Computed values

## AgCu2Ru5 (Cm)
PET-OMat-S (machine-learned potential) results
B_0: 199 GPa

## K3NbO2SSe (Cmm2)
DFT-r2SCAN results
electron effective mass m*: 1.40 m₀

## CdSn4Se5 (I4/m), -1.5% biaxial strain in the (001) plane
DFT-PBEsol results
elastic strain energy: 6.163 meV atom⁻¹
mean in-plane normal stress in the tension-positive convention: -2.488 GPa

## S4SeTeTi3 (P3m1), under an applied pressure of 4 GPa
r2SCAN+D3(BJ) results
atomic volume: 19.1 A^3/atom